Computed values

sapphire (Al2O3), complex of a fluorine-for-oxygen substitution and a germanium-for-aluminum substitution, charge +1, spin 1/2, about C1 symmetry, nucleus: Al with 6 O at 1.86 to 1.97 Å, 3.55 Å from the atom with the most spin
functional: r2SCAN on HSE06 geometries
remark: this charge is never the stable one
quadrupole coupling constant C_Q(²⁷Al): 1.96 MHz
net spin within the atom's Voronoi cell: 0.003 electrons

wurtzite AlN in P6_3mc, no. 186, complex of a scandium-for-aluminum substitution and a nitrogen self-interstitial, charge +1, spin 1, about Cs symmetry, nucleus: Al with 4 N at 1.84 to 1.91 Å, 2.6 Å from the atom with the most spin, mean of 2 alike
functional: DD-PBE0 on HSE06 geometries
quadrupole coupling constant C_Q(²⁷Al): 13.6 MHz
net spin within the atom's Voronoi cell: 0.032 electrons